CsVP$_{2}$ [Fd-3m] / r2SCAN+D3(BJ)-ATM+SOC / formation energy -0.4 eV/atom
B$_{2}$NP [I-42d] / HSE06 / computed band gap 3.4 eV
Ti$_{2}$Cr [Cmcm] / HISS / computed band gap 0.0 eV
NbAl [P6$_{3}$/mmc] / PBEsol / elastic constant C13 79.77 GPa / elastic constant C33 303.2 GPa / elastic constant C44 91.67 GPa / Poisson's ratio (Hill average) 0.316 / longitudinal speed of sound in a polycrystal 6.268 km/s / transverse speed of sound in a polycrystal 3.252 km/s